Relaxed structures from a DFT study of Ca at the Σ5 (310)[001] symmetric tilt grain boundary in bcc Mo

They can include metastable forms and reference structures, such as a clean host or a free molecule. Learned potentials proposed many of the starting structures, and made any amorphous part.

A periodic cell (CaMo129), relaxed in r2SCAN with the first 15 atoms held:
130
Lattice="7.8769 4.9818 0 -7.8769 4.9818 0 0 0 26.3914" pbc="T T T"
Mo -4.726 4.444 0
Mo -1.575 4.444 0
Mo 1.575 4.444 0
Mo 4.726 4.444 0
Mo 0 9.426 0
Mo -1.998 1.502 1.194
Mo 1.153 1.502 1.194
Mo -3.573 6.484 1.194
Mo -0.422 6.484 1.194
Mo 2.728 6.484 1.194
Mo -1.153 1.502 25.198
Mo 1.998 1.502 25.198
Mo -2.728 6.484 25.198
Mo 0.422 6.484 25.198
Mo 3.573 6.484 25.198
Mo -3.468 3.497 2.107
Mo -0.318 3.497 2.105
Mo 2.832 3.498 2.105
Mo -1.894 8.479 2.103
Mo 1.258 8.479 2.106
Mo -0.337 0.486 3.101
Mo -5.063 5.469 3.103
Mo -1.913 5.469 3.099
Mo 1.239 5.468 3.102
Mo 4.388 5.468 3.105
Mo -1.905 2.497 4.106
Mo 1.245 2.496 4.105
Mo -3.481 7.478 4.106
Mo -0.328 7.48 4.107
Mo 2.822 7.478 4.103
Mo -6.631 4.484 5.088
Mo -3.482 4.48 5.088
Mo -0.328 4.478 5.082
Mo 2.823 4.484 5.087
Mo 5.973 4.482 5.086
Mo -0.329 1.488 6.076
Mo -5.056 6.477 6.081
Mo -1.906 6.472 6.072
Mo 1.245 6.475 6.08
Mo 4.394 6.471 6.081
Mo -5.055 3.491 7.075
Mo -1.905 3.489 7.082
Mo 1.244 3.489 7.082
Mo 4.396 3.489 7.086
Mo -0.332 8.473 7.085
Mo -0.332 5.47 8.05
Mo -6.627 5.476 8.084
Mo -3.476 5.474 8.065
Mo 2.822 5.481 8.084
Mo 5.975 5.487 8.076
Mo -0.324 2.487 9.044
Mo -1.91 7.472 9.039
Mo -3.485 2.493 9.059
Mo 2.827 2.482 9.072
Mo 1.241 7.462 9.066
Mo -5.07 4.478 10.07
Mo -1.914 4.488 10.059
Mo 1.251 4.484 10.066
Mo 4.398 4.517 10.06
Mo -0.339 9.494 10.064
Mo -0.289 6.484 10.931
Mo -3.501 6.48 11.005
Mo -1.899 1.493 11.073
Mo 1.246 1.475 11.07
Mo 2.846 6.469 11.085
Mo -0.325 3.391 11.939
Mo -3.588 3.471 12.008
Mo 2.765 3.489 11.993
Mo 1.115 8.418 12.01
Mo -1.995 8.514 11.966
Mo 0.002 0.536 13.199
Mo -4.804 5.499 13.168
Mo 1.654 5.498 13.223
Mo 4.726 5.518 13.191
Ca -1.575 5.646 13.196
Mo 3.609 3.435 14.383
Mo 0.434 3.47 14.386
Mo -1.155 8.512 14.429
Mo 1.963 8.471 14.399
Mo -2.825 3.392 14.454
Mo -1.252 1.494 15.318
Mo 1.881 1.489 15.308
Mo 3.48 6.458 15.321
Mo 0.351 6.482 15.385
Mo -2.86 6.486 15.46
Mo -4.404 4.488 16.325
Mo -1.239 4.49 16.334
Mo 1.916 4.481 16.322
Mo 5.061 4.515 16.327
Mo 0.325 9.502 16.331
Mo -2.827 2.489 17.346
Mo 0.333 2.495 17.333
Mo 3.485 2.482 17.326
Mo 1.898 7.466 17.319
Mo -1.241 7.475 17.353
Mo -5.972 5.483 18.309
Mo -2.818 5.472 18.344
Mo 0.326 5.477 18.328
Mo 3.477 5.478 18.31
Mo 6.628 5.489 18.318
Mo -4.397 3.491 19.31
Mo -1.248 3.491 19.31
Mo 1.902 3.493 19.317
Mo 5.056 3.492 19.306
Mo 0.328 8.472 19.306
Mo 0.329 1.49 20.311
Mo -4.398 6.477 20.312
Mo -1.247 6.473 20.32
Mo 1.902 6.478 20.311
Mo 5.052 6.471 20.316
Mo -5.973 4.485 21.304
Mo -2.821 4.478 21.31
Mo 0.333 4.481 21.304
Mo 3.482 4.484 21.305
Mo 6.631 4.483 21.305
Mo -1.245 2.498 22.286
Mo 1.904 2.496 22.29
Mo -2.822 7.48 22.285
Mo 0.33 7.479 22.286
Mo 3.481 7.478 22.287
Mo 0.338 0.487 23.288
Mo -4.391 5.468 23.29
Mo -1.24 5.47 23.292
Mo 1.911 5.468 23.289
Mo 5.062 5.468 23.29
Mo -2.834 3.497 24.289
Mo 0.317 3.497 24.287
Mo 3.468 3.496 24.287
Mo -1.257 8.479 24.289
Mo 1.894 8.479 24.287

A periodic cell (CaMo129), relaxed in r2SCAN with the first 15 atoms held:
130
Lattice="7.8769 4.9818 0 -7.8769 4.9818 0 0 0 26.3914" pbc="T T T"
Mo -4.726 4.444 0
Mo -1.575 4.444 0
Mo 1.575 4.444 0
Mo 4.726 4.444 0
Mo 0 9.426 0
Mo -1.998 1.502 1.194
Mo 1.153 1.502 1.194
Mo -3.573 6.484 1.194
Mo -0.422 6.484 1.194
Mo 2.728 6.484 1.194
Mo -1.153 1.502 25.198
Mo 1.998 1.502 25.198
Mo -2.728 6.484 25.198
Mo 0.422 6.484 25.198
Mo 3.573 6.484 25.198
Mo -3.471 3.489 2.104
Mo -0.32 3.49 2.106
Mo 2.83 3.491 2.107
Mo -1.896 8.472 2.105
Mo 1.254 8.472 2.108
Mo -0.34 0.476 3.103
Mo -5.066 5.457 3.098
Mo -1.915 5.457 3.103
Mo 1.235 5.455 3.098
Mo 4.386 5.457 3.105
Mo -1.907 2.479 4.106
Mo 1.243 2.482 4.108
Mo -3.484 7.461 4.107
Mo -0.331 7.46 4.108
Mo 2.82 7.463 4.109
Mo -6.634 4.464 5.095
Mo -3.484 4.458 5.083
Mo -0.33 4.46 5.088
Mo 2.82 4.463 5.096
Mo 5.971 4.459 5.086
Mo -0.336 1.462 6.084
Mo -5.058 6.444 6.073
Mo -1.908 6.445 6.082
Mo 1.241 6.446 6.072
Mo 4.394 6.446 6.085
Mo -5.063 3.455 7.094
Mo -1.91 3.458 7.083
Mo 1.245 3.457 7.095
Mo 4.395 3.455 7.074
Mo -0.338 8.436 7.077
Mo -6.642 5.439 8.089
Mo -3.483 5.447 8.05
Mo -0.323 5.449 8.067
Mo 2.83 5.446 8.093
Mo 5.971 5.439 8.075
Mo 2.811 2.445 9.052
Mo -3.477 2.462 9.066
Mo -0.337 2.458 9.062
Mo -1.904 7.433 9.072
Mo 1.248 7.417 9.059
Mo 4.345 4.459 10.026
Mo -0.312 9.437 10.038
Mo -1.907 4.443 10.061
Mo -5.042 4.462 10.066
Mo 1.224 4.456 10.081
Mo -1.891 1.426 11.044
Mo -3.516 6.347 10.984
Mo -0.262 6.365 11.037
Mo 1.243 1.445 11.059
Mo 2.856 6.432 11.08
Mo -3.547 3.449 12.004
Mo -0.437 3.405 12.01
Mo 2.653 3.442 12.022
Mo 1.212 8.448 11.978
Ca -2.053 8.32 12.175
Mo 0.065 0.581 13.229
Mo -1.528 5.429 13.205
Mo 1.599 5.529 13.21
Mo -4.681 5.554 13.2
Mo 4.724 5.736 13.314
Mo -2.752 3.524 14.429
Mo 0.392 3.51 14.416
Mo 3.523 3.571 14.43
Mo 2.006 8.495 14.388
Mo -1.139 8.546 14.566
Mo 1.898 1.533 15.312
Mo -1.259 1.554 15.338
Mo -2.832 6.516 15.298
Mo 0.325 6.515 15.311
Mo 3.47 6.523 15.359
Mo -4.397 4.548 16.326
Mo -1.239 4.549 16.333
Mo 1.901 4.538 16.327
Mo 5.055 4.537 16.347
Mo 0.336 9.52 16.33
Mo -2.818 2.53 17.345
Mo 0.334 2.52 17.332
Mo 3.486 2.524 17.328
Mo 1.901 7.508 17.336
Mo -1.247 7.5 17.353
Mo -5.963 5.525 18.32
Mo -2.819 5.523 18.31
Mo 0.328 5.518 18.315
Mo 3.479 5.515 18.323
Mo 6.632 5.52 18.323
Mo -4.397 3.522 19.309
Mo -1.245 3.523 19.309
Mo 1.904 3.524 19.306
Mo 5.056 3.52 19.311
Mo 0.331 8.506 19.305
Mo 0.326 1.519 20.317
Mo -4.402 6.499 20.309
Mo -1.249 6.498 20.317
Mo 1.904 6.5 20.313
Mo 5.053 6.5 20.319
Mo -5.971 4.503 21.306
Mo -2.821 4.506 21.302
Mo 0.329 4.505 21.303
Mo 3.48 4.502 21.306
Mo 6.633 4.504 21.305
Mo -1.246 2.516 22.287
Mo 1.905 2.515 22.285
Mo -2.82 7.497 22.288
Mo 0.33 7.497 22.287
Mo 3.48 7.497 22.286
Mo 0.337 0.5 23.288
Mo -4.39 5.482 23.286
Mo -1.24 5.482 23.288
Mo 1.912 5.482 23.288
Mo 5.062 5.482 23.291
Mo -2.835 3.505 24.287
Mo 0.316 3.505 24.287
Mo 3.467 3.504 24.287
Mo -1.26 8.487 24.287
Mo 1.891 8.487 24.288

A periodic cell (CaMo129), relaxed in r2SCAN with the first 15 atoms held:
130
Lattice="7.8769 4.9818 0 -7.8769 4.9818 0 0 0 26.3914" pbc="T T T"
Mo -4.726 4.444 0
Mo -1.575 4.444 0
Mo 1.575 4.444 0
Mo 4.726 4.444 0
Mo 0 9.426 0
Mo -1.998 1.502 1.194
Mo 1.153 1.502 1.194
Mo -3.573 6.484 1.194
Mo -0.422 6.484 1.194
Mo 2.728 6.484 1.194
Mo -1.153 1.502 25.198
Mo 1.998 1.502 25.198
Mo -2.728 6.484 25.198
Mo 0.422 6.484 25.198
Mo 3.573 6.484 25.198
Mo -3.469 3.501 2.109
Mo -0.318 3.499 2.104
Mo 2.832 3.5 2.11
Mo -1.894 8.482 2.11
Mo 1.257 8.481 2.101
Mo -0.338 0.493 3.106
Mo -5.065 5.473 3.106
Mo -1.912 5.473 3.106
Mo 1.239 5.474 3.106
Mo 4.388 5.472 3.104
Mo -1.9 2.504 4.106
Mo 1.251 2.506 4.115
Mo -3.479 7.486 4.109
Mo -0.329 7.487 4.114
Mo 2.823 7.486 4.107
Mo -6.625 4.49 5.085
Mo -3.477 4.493 5.094
Mo -0.329 4.49 5.086
Mo 2.825 4.489 5.095
Mo 5.974 4.49 5.095
Mo -0.325 1.5 6.091
Mo -5.051 6.482 6.077
Mo -1.904 6.483 6.077
Mo 1.246 6.482 6.089
Mo 4.397 6.483 6.076
Mo -5.057 3.505 7.077
Mo -1.901 3.507 7.074
Mo 1.254 3.501 7.1
Mo 4.398 3.503 7.089
Mo -0.332 8.483 7.095
Mo -6.624 5.493 8.077
Mo -3.471 5.504 8.103
Mo -0.318 5.492 8.078
Mo 2.832 5.506 8.08
Mo 5.974 5.511 8.078
Mo 2.797 2.52 9.048
Mo -1.859 7.505 9.037
Mo -3.475 2.497 9.053
Mo -0.346 2.516 9.066
Mo 1.266 7.492 9.065
Mo -5.083 4.468 10.044
Mo -1.881 4.464 10.041
Mo 1.249 4.521 10.072
Mo 4.402 4.512 10.077
Mo -0.319 9.51 10.063
Mo -1.895 1.507 11.058
Mo 1.248 1.503 11.073
Mo -0.298 6.49 11.086
Mo 2.839 6.477 11.063
Ca -3.441 6.5 11.3
Mo -3.566 3.425 11.996
Mo -0.431 3.481 11.998
Mo 2.635 3.592 12.037
Mo 1.196 8.469 11.989
Mo -1.867 8.608 12.013
Mo -0.044 0.535 13.173
Mo 4.731 5.544 13.217
Mo 1.611 5.572 13.233
Mo -4.821 5.407 13.328
Mo -1.435 5.435 13.311
Mo -2.733 3.443 14.403
Mo 0.426 3.454 14.396
Mo 3.567 3.464 14.372
Mo -1.139 8.428 14.398
Mo 1.98 8.433 14.42
Mo -1.261 1.457 15.332
Mo 1.878 1.45 15.329
Mo -2.842 6.436 15.293
Mo 3.465 6.44 15.335
Mo 0.313 6.434 15.355
Mo -4.388 4.471 16.336
Mo -1.244 4.467 16.33
Mo 1.905 4.466 16.319
Mo 5.058 4.467 16.312
Mo 0.324 9.453 16.334
Mo -2.826 2.462 17.33
Mo 0.323 2.467 17.328
Mo 3.476 2.466 17.313
Mo -1.262 7.443 17.325
Mo 1.896 7.444 17.338
Mo -5.977 5.464 18.311
Mo -2.824 5.464 18.305
Mo 0.325 5.461 18.319
Mo 3.478 5.459 18.311
Mo 6.625 5.461 18.314
Mo -4.402 3.474 19.304
Mo -1.251 3.473 19.304
Mo 1.902 3.474 19.3
Mo 5.051 3.474 19.299
Mo 0.323 8.455 19.303
Mo 0.325 1.476 20.309
Mo -4.4 6.459 20.306
Mo -1.249 6.458 20.309
Mo 1.902 6.457 20.312
Mo 5.052 6.458 20.309
Mo -5.974 4.47 21.302
Mo -2.823 4.471 21.3
Mo 0.329 4.468 21.302
Mo 3.48 4.47 21.301
Mo 6.63 4.47 21.301
Mo -1.246 2.488 22.282
Mo 1.904 2.487 22.281
Mo -2.823 7.47 22.282
Mo 0.328 7.468 22.281
Mo 3.479 7.47 22.282
Mo 0.335 0.479 23.287
Mo -4.391 5.462 23.287
Mo -1.24 5.462 23.288
Mo 1.911 5.462 23.288
Mo 5.061 5.463 23.287
Mo -2.833 3.493 24.286
Mo 0.318 3.492 24.286
Mo 3.468 3.493 24.285
Mo -1.259 8.475 24.285
Mo 1.893 8.475 24.287

A periodic cell (CaMo129), relaxed in r2SCAN with the first 15 atoms held:
130
Lattice="7.8769 4.9818 0 -7.8769 4.9818 0 0 0 26.3914" pbc="T T T"
Mo -4.726 4.444 0
Mo -1.575 4.444 0
Mo 1.575 4.444 0
Mo 4.726 4.444 0
Mo 0 9.426 0
Mo -1.998 1.502 1.194
Mo 1.153 1.502 1.194
Mo -3.573 6.484 1.194
Mo -0.422 6.484 1.194
Mo 2.728 6.484 1.194
Mo -1.153 1.502 25.198
Mo 1.998 1.502 25.198
Mo -2.728 6.484 25.198
Mo 0.422 6.484 25.198
Mo 3.573 6.484 25.198
Mo -3.47 3.5 2.11
Mo -0.321 3.496 2.107
Mo 2.829 3.499 2.111
Mo -1.897 8.479 2.11
Mo 1.256 8.479 2.11
Mo -0.339 0.487 3.105
Mo -5.067 5.474 3.113
Mo -1.918 5.468 3.105
Mo 1.236 5.467 3.106
Mo 4.389 5.473 3.112
Mo -1.908 2.496 4.116
Mo 1.241 2.496 4.116
Mo -3.482 7.479 4.107
Mo -0.335 7.479 4.107
Mo 2.814 7.479 4.105
Mo -6.638 4.479 5.085
Mo -3.487 4.477 5.102
Mo -0.332 4.483 5.092
Mo 2.821 4.48 5.106
Mo 5.971 4.478 5.087
Mo -0.335 1.492 6.082
Mo -5.066 6.47 6.1
Mo -1.913 6.473 6.075
Mo 1.244 6.473 6.076
Mo 4.397 6.467 6.1
Mo -5.057 3.48 7.091
Mo -1.908 3.508 7.095
Mo 1.236 3.509 7.094
Mo 4.383 3.485 7.094
Mo -0.336 8.466 7.083
Mo -6.594 5.508 8.043
Mo 5.918 5.512 8.039
Mo -3.466 5.489 8.089
Mo -0.334 5.478 8.084
Mo 2.8 5.488 8.101
Mo -3.48 2.492 9.079
Mo -0.338 2.494 9.077
Mo 2.798 2.493 9.082
Mo -1.954 7.414 9.051
Mo 1.279 7.419 9.055
Mo -5.054 4.484 10.081
Mo -1.909 4.487 10.085
Mo 1.229 4.489 10.088
Mo 4.37 4.486 10.099
Ca -0.35 9.481 10.126
Mo -1.953 1.547 11.145
Mo 1.298 1.523 11.14
Mo -3.479 6.429 11.068
Mo -0.334 6.443 11.082
Mo 2.811 6.454 11.094
Mo -3.561 3.469 12.002
Mo -0.409 3.486 12.012
Mo 2.707 3.464 12.02
Mo -2.132 8.364 12.114
Mo 1.189 8.396 12.078
Mo 0.019 0.533 13.232
Mo -4.701 5.531 13.222
Mo -1.558 5.505 13.211
Mo 1.578 5.508 13.218
Mo 4.709 5.497 13.219
Mo -2.727 3.471 14.402
Mo 0.427 3.467 14.408
Mo 3.568 3.473 14.418
Mo -1.157 8.466 14.418
Mo 2.001 8.451 14.398
Mo -1.259 1.48 15.319
Mo 1.898 1.473 15.322
Mo -2.827 6.465 15.319
Mo 0.322 6.459 15.324
Mo 3.474 6.456 15.326
Mo -4.38 4.491 16.323
Mo -1.238 4.488 16.316
Mo 1.912 4.489 16.324
Mo 5.065 4.493 16.329
Mo 0.343 9.473 16.325
Mo -2.817 2.481 17.326
Mo 0.332 2.48 17.327
Mo 3.484 2.481 17.329
Mo -1.242 7.462 17.325
Mo 1.909 7.464 17.324
Mo -5.966 5.479 18.311
Mo -2.817 5.478 18.307
Mo 0.332 5.477 18.31
Mo 3.483 5.479 18.312
Mo 6.635 5.478 18.311
Mo -4.394 3.487 19.3
Mo -1.242 3.488 19.299
Mo 1.908 3.488 19.302
Mo 5.057 3.487 19.301
Mo 0.332 8.469 19.3
Mo 0.332 1.488 20.308
Mo -4.393 6.47 20.308
Mo -1.243 6.47 20.308
Mo 1.908 6.471 20.307
Mo 5.058 6.471 20.308
Mo -5.967 4.479 21.299
Mo -2.817 4.481 21.298
Mo 0.334 4.48 21.3
Mo 3.485 4.48 21.3
Mo 6.636 4.48 21.3
Mo -1.243 2.496 22.281
Mo 1.908 2.495 22.282
Mo -2.818 7.478 22.282
Mo 0.332 7.478 22.281
Mo 3.483 7.478 22.281
Mo 0.338 0.486 23.287
Mo -4.388 5.468 23.286
Mo -1.237 5.469 23.286
Mo 1.913 5.469 23.286
Mo 5.065 5.469 23.286
Mo -2.832 3.498 24.284
Mo 0.32 3.497 24.285
Mo 3.47 3.498 24.285
Mo -1.257 8.48 24.286
Mo 1.894 8.479 24.285

A slab (CaMo129), relaxed in r2SCAN with the first 15 atoms held:
130
Lattice="7.8769 4.9818 0 -7.8769 4.9818 0 0 0 37.72" pbc="T T F"
Mo -1.161 1.522 17.173
Mo 1.989 1.522 17.173
Mo -2.737 6.504 17.173
Mo 0.414 6.504 17.173
Mo 3.565 6.504 17.173
Mo -4.721 4.457 18.357
Mo -1.57 4.457 18.357
Mo 1.581 4.457 18.357
Mo 4.732 4.457 18.357
Mo 0.005 9.439 18.357
Mo -1.973 1.498 19.564
Mo 1.178 1.498 19.564
Mo -3.548 6.48 19.564
Mo -0.397 6.48 19.564
Mo 2.754 6.48 19.564
Mo -2.823 3.407 6.492
Mo 0.328 3.408 6.492
Mo 3.479 3.407 6.492
Mo -1.247 8.389 6.492
Mo 1.903 8.389 6.492
Mo -1.251 1.571 7.282
Mo 1.9 1.571 7.282
Mo -2.826 6.553 7.282
Mo 0.325 6.553 7.282
Mo 3.475 6.553 7.281
Mo -4.403 4.505 8.245
Mo -1.252 4.505 8.245
Mo 1.899 4.505 8.245
Mo 5.05 4.505 8.245
Mo 0.323 9.487 8.245
Mo -2.825 2.498 9.289
Mo 0.326 2.498 9.289
Mo 3.477 2.498 9.289
Mo -1.249 7.48 9.289
Mo 1.902 7.48 9.289
Mo -5.976 5.487 10.256
Mo -2.826 5.487 10.256
Mo 0.325 5.487 10.256
Mo 3.476 5.487 10.256
Mo 6.627 5.487 10.256
Mo -4.399 3.505 11.27
Mo -1.248 3.505 11.27
Mo 1.903 3.505 11.27
Mo 5.054 3.505 11.27
Mo 0.328 8.487 11.27
Mo 0.321 1.515 12.264
Mo -4.405 6.497 12.264
Mo -1.254 6.497 12.264
Mo 1.896 6.497 12.265
Mo 5.047 6.497 12.265
Mo -5.981 4.506 13.257
Mo -2.83 4.506 13.257
Mo 0.321 4.506 13.257
Mo 3.471 4.506 13.257
Mo 6.622 4.506 13.257
Mo -1.252 2.52 14.249
Mo 1.898 2.519 14.249
Mo -2.828 7.501 14.249
Mo 0.323 7.502 14.248
Mo 3.474 7.502 14.248
Mo 0.328 0.511 15.247
Mo -4.398 5.492 15.247
Mo -1.247 5.493 15.247
Mo 1.904 5.493 15.247
Mo 5.054 5.492 15.247
Mo -2.84 3.52 16.25
Mo 0.31 3.519 16.248
Mo 3.461 3.519 16.248
Mo -1.265 8.502 16.249
Mo 1.886 8.501 16.249
Mo -3.456 3.493 20.47
Mo -0.305 3.493 20.47
Mo 2.846 3.493 20.467
Mo -1.882 8.475 20.465
Mo 1.269 8.475 20.469
Mo -0.319 0.48 21.473
Mo -5.044 5.463 21.475
Mo -1.895 5.462 21.473
Mo 1.255 5.461 21.476
Mo 4.406 5.462 21.474
Mo -1.889 2.494 22.488
Mo 1.26 2.492 22.48
Mo -3.464 7.474 22.486
Mo -0.313 7.474 22.485
Mo 2.839 7.474 22.48
Mo -6.613 4.479 23.461
Mo -3.461 4.477 23.466
Mo -0.31 4.477 23.465
Mo 2.843 4.479 23.461
Mo 5.992 4.476 23.46
Mo -0.31 1.484 24.453
Mo -5.034 6.47 24.465
Mo -1.885 6.468 24.456
Mo 1.264 6.47 24.464
Mo 4.416 6.466 24.455
Mo -5.04 3.482 25.452
Mo -1.892 3.489 25.485
Mo 1.255 3.482 25.452
Mo 4.41 3.483 25.463
Mo -0.319 8.464 25.463
Mo -6.613 5.47 26.456
Mo -3.459 5.467 26.456
Mo -0.325 5.467 26.457
Mo 2.83 5.469 26.456
Mo 5.985 5.473 26.45
Mo -3.464 2.477 27.442
Mo -0.311 2.477 27.44
Mo 2.848 2.463 27.462
Mo -1.888 7.442 27.459
Mo 1.255 7.446 27.461
Mo -5.027 4.447 28.421
Mo 1.255 4.447 28.421
Mo 4.415 4.482 28.42
Mo -0.311 9.464 28.419
Mo -1.886 4.486 28.524
Mo -1.887 1.511 29.489
Mo 1.258 1.496 29.465
Mo -3.473 6.479 29.464
Mo -0.302 6.479 29.463
Mo 2.843 6.478 29.464
Mo -3.542 3.491 30.377
Mo -0.242 3.491 30.376
Mo 2.881 3.515 30.432
Mo -1.891 8.535 30.389
Mo 1.214 8.497 30.433
Mo -0.336 0.375 31.237
Mo -5.091 5.381 31.193
Mo 1.313 5.38 31.191
Mo 4.438 5.36 31.236
Ca -1.888 5.68 32.117

A slab (CaMo130), relaxed in r2SCAN with the first 15 atoms held:
131
Lattice="7.8769 4.9818 0 -7.8769 4.9818 0 0 0 37.72" pbc="T T F"
Mo -1.161 1.522 17.173
Mo 1.989 1.522 17.173
Mo -2.737 6.504 17.173
Mo 0.414 6.504 17.173
Mo 3.565 6.504 17.173
Mo -4.721 4.457 18.357
Mo -1.57 4.457 18.357
Mo 1.581 4.457 18.357
Mo 4.732 4.457 18.357
Mo 0.005 9.439 18.357
Mo -1.973 1.498 19.564
Mo 1.178 1.498 19.564
Mo -3.548 6.48 19.564
Mo -0.397 6.48 19.564
Mo 2.754 6.48 19.564
Ca 0.329 0.659 4.748
Mo -2.849 3.402 6.489
Mo 0.329 3.429 6.513
Mo 3.505 3.402 6.491
Mo -1.255 8.377 6.484
Mo 1.912 8.378 6.482
Mo -1.268 1.562 7.284
Mo 1.918 1.561 7.283
Mo -2.844 6.54 7.286
Mo 0.324 6.542 7.28
Mo 3.491 6.541 7.286
Mo 0.325 9.482 8.225
Mo -4.402 4.505 8.261
Mo -1.261 4.516 8.255
Mo 1.908 4.515 8.255
Mo 5.05 4.504 8.261
Mo -2.82 2.498 9.297
Mo 0.326 2.501 9.295
Mo 3.471 2.499 9.297
Mo -1.252 7.481 9.289
Mo 1.904 7.481 9.289
Mo -5.979 5.489 10.257
Mo -2.823 5.487 10.258
Mo 0.325 5.49 10.255
Mo 3.474 5.488 10.259
Mo 6.629 5.488 10.257
Mo -4.4 3.507 11.269
Mo -1.248 3.506 11.271
Mo 1.901 3.506 11.271
Mo 5.054 3.506 11.269
Mo 0.327 8.488 11.263
Mo 0.321 1.513 12.266
Mo -4.407 6.497 12.269
Mo -1.256 6.497 12.265
Mo 1.897 6.496 12.265
Mo 5.049 6.496 12.27
Mo -5.981 4.503 13.259
Mo -2.831 4.506 13.259
Mo 0.32 4.506 13.257
Mo 3.472 4.506 13.259
Mo 6.623 4.503 13.259
Mo -1.252 2.518 14.249
Mo 1.898 2.518 14.249
Mo -2.828 7.501 14.249
Mo 0.323 7.501 14.248
Mo 3.473 7.501 14.249
Mo 0.328 0.51 15.248
Mo -4.398 5.491 15.248
Mo -1.247 5.492 15.247
Mo 1.903 5.491 15.248
Mo 5.054 5.491 15.249
Mo -2.841 3.519 16.25
Mo 0.31 3.519 16.249
Mo 3.461 3.519 16.25
Mo -1.265 8.501 16.25
Mo 1.886 8.501 16.249
Mo -3.455 3.494 20.467
Mo -0.304 3.494 20.467
Mo 2.846 3.494 20.467
Mo -1.88 8.475 20.467
Mo 1.271 8.475 20.467
Mo -0.318 0.481 21.474
Mo -5.045 5.463 21.474
Mo -1.894 5.463 21.474
Mo 1.257 5.463 21.474
Mo 4.408 5.463 21.474
Mo -1.887 2.494 22.485
Mo 1.264 2.494 22.485
Mo -3.462 7.476 22.485
Mo -0.312 7.476 22.485
Mo 2.839 7.476 22.485
Mo -6.609 4.48 23.461
Mo -3.458 4.48 23.461
Mo -0.307 4.48 23.461
Mo 2.844 4.48 23.461
Mo 5.994 4.48 23.461
Mo -0.308 1.489 24.459
Mo -5.034 6.471 24.459
Mo -1.883 6.471 24.459
Mo 1.268 6.471 24.459
Mo 4.419 6.471 24.459
Mo -5.041 3.487 25.462
Mo -1.89 3.487 25.462
Mo 1.261 3.487 25.462
Mo 4.412 3.487 25.462
Mo -0.315 8.469 25.462
Mo -6.615 5.473 26.452
Mo -3.464 5.473 26.452
Mo -0.314 5.473 26.452
Mo 2.837 5.473 26.452
Mo 5.988 5.473 26.452
Mo -3.459 2.473 27.462
Mo -0.309 2.473 27.462
Mo 2.842 2.473 27.462
Mo -1.884 7.455 27.462
Mo 1.267 7.455 27.462
Mo -5.034 4.468 28.43
Mo -1.883 4.468 28.43
Mo 1.267 4.468 28.43
Mo 4.418 4.468 28.43
Mo -0.308 9.45 28.43
Mo -1.884 1.493 29.476
Mo 1.267 1.493 29.476
Mo -3.459 6.475 29.476
Mo -0.309 6.475 29.476
Mo 2.842 6.475 29.476
Mo -3.464 3.541 30.438
Mo -0.313 3.541 30.438
Mo 2.837 3.541 30.438
Mo -1.889 8.523 30.438
Mo 1.262 8.523 30.438
Mo -0.309 0.396 31.228
Mo -5.035 5.378 31.228
Mo -1.884 5.378 31.228
Mo 1.266 5.378 31.228
Mo 4.417 5.378 31.228
